Computed values

r²SCAN run on Ir3Y2Si (R-3m) finished: heat of formation = -1.01 eV/atom
r2SCAN+U run on PuKO3 (Pm-3m) finished: heat of formation = -2.77 eV/atom